First-principles data

Crystal & Case & Method & Remark & Gibbs free energy of the reactant complex relative to the separated reactants at 25 °C [kJ mol⁻¹] & ΔG at 25 °C from the separated reactants to the first transition state (Ge–O bond formation with hydrogen transfer) [kJ mol⁻¹] & G(TS2) − G(separated reactants) for Ge–O bond breaking with H transfer at 25 °C [kJ mol⁻¹] & Gibbs energy ΔG of the post-reactive complex relative to the reactants at infinite separation (25 °C) [kJ mol⁻¹] \\
\hline
aqueous-phase hydrolysis of the Ge-O linkage by H₃O⁺ in the Ge(SiH₃)₃-OH cluster representing SiGe & associative pathway, 3 additional explicit waters, etchant concentration 1 mol/L & r2SCAN-D4/SMD//B3LYP-D4 & this method missed its lab check & 20.9 & 34.9 & 31.4 & 19.3 \\